LaFeO3 (Imma); PBEsol+U; total magnetic moment per atom 1.0 μB per atom [lab value: LaFeO3 (orthorhombic perovskite, Pnma): saturation moment per atom = 0.0088 μB (single crystal, in a saturating field, weak ferromagnetic moment of canted antiferromagnet, bulk)]
TaNb2Co2Al7 (Cm); MS2; density of states within about 0.4 eV of the Fermi energy 0.618 states/eV per atom
Bi4Se3Te3 (R-3m); mTASK; calculated band-gap energy 1.0 eV
rhombohedral Au$_3$NiSn$_3$ (R$\bar{3}$); HSE06; calculated band-gap energy 0.0 eV
tetragonal HfCrIr$_6$ (P4/mmm); PBEsol; formation enthalpy -0.5 eV atom⁻¹
cubic CrFe$_3$S$_4$ (P$\bar{4}$3m); MACE-MPA-0 (machine-learned potential); mean atomic volume 17 Å³ per atom
beta-trilithium nitride, sheared by +4.5% between the [11$\bar{2}$0] and [1$\bar{1}$00] axes; PBEsol; m$_e$* 0.33 m_e
orthorhombic IrAl$_2$BiO$_8$ (Cmmm), in the IrIn$_2$BiO$_8$ lattice; LDA; calculated band-gap energy 0.0 eV